Within r2SCAN+U, the F<sub>2</sub>Mg<sub>5</sub>O<sub>10</sub>V<sub>6</sub> (001) surface in P4/mmm is found to have a vacuum work function of 2.71 eV.

InS in Immm was studied in r²SCAN, where its ΔH<sub>f</sub> equals -0.70 eV atom⁻¹. Experimentally, InS (Pnnm) has a formation enthalpy of -33 kcal/mol (298 K).